First-principles data

According to r2SCAN+rVV10, atomic N on AlN(0001) with three NH2 and one NH3 per four top Al atoms (at an adsorbate coverage of 1.00 per square nanometre) (remark: the slab has an unscreened polarization field; at best metastable, as a reacted form is lower in r2SCAN+rVV10) has a shortest N–N adsorbate–surface bond of 1.41 Å and a d_min(H···N) for N-H···N hydrogen bonds donated by the surface of 1.85 Å.